When interstitial H near the interface of nitrided SiO2 on Si(110) (within amorphous SiO₂, 0.5 Å off interface 1, attached to 1 N in charge state q = +1, to 1 Si in charge state q = -1) is calculated with TASK (remark: one site in one model; a metastable level in HSE06; the H stays a proton, with its electrons on the stack's own atoms; the same calculation in HSE06 missed its lab check), the transition level above valence band of Si (0/-1) is 0.61 eV.